Within r2SCAN, interstitial S in Hf2GeN (space group P63/mmc) is found to have a change in total magnetization of the cell upon insertion of one S atom of 0.00 μB.

Within r2SCAN, the S interstitial (S_{i}) in ZrTa2C (space group Cmmm) is found to have a change in total magnetization of the cell upon insertion of one S atom of 0.00 μB.

The S interstitial (S_{i}) in trinickel boride (space group Pnma) was studied in r2SCAN, where its change in total magnetization of the cell upon insertion of one S atom equals 0.00 μB.

Within r2SCAN, the S interstitial (S_{i}) in Hf4CN3 (space group R-3m) is found to have a change in total magnetization of the cell upon insertion of one S atom of 0.00 μB.

Within r2SCAN, the S interstitial (S_{i}) in Hf3GeN (space group Cmcm) is found to have a change in total magnetization of the cell upon insertion of one S atom of 0.00 μB.

The S interstitial (S_{i}) in distorted infinite-layer CaFeO2 was studied in r2SCAN+U, where its change in total magnetization of the cell upon insertion of one S atom equals 0.00 μB.

The S interstitial (S_{i}) in V3Ga2C (space group P4132) was studied in r2SCAN, where its change in total magnetization of the cell upon insertion of one S atom equals 0.00 μB.

The S interstitial (S_{i}) in Zr2TaC3 (space group I4/mmm) was studied in r2SCAN, where its change in total magnetization of the cell upon insertion of one S atom equals 0.00 μB.

Within r2SCAN, interstitial S in Hf5Si3N (space group P63/mcm) is found to have a change in total magnetization of the cell upon insertion of one S atom of 0.00 μB.

The S interstitial (S_{i}) in ScHf4N5 (space group R-3m) was studied in r2SCAN, where its change in total magnetization of the cell upon insertion of one S atom equals 0.00 μB.

Interstitial S in Zr3PbO (space group Cmcm) was studied in r2SCAN, where its change in total magnetization of the cell upon insertion of one S atom equals 0.00 μB.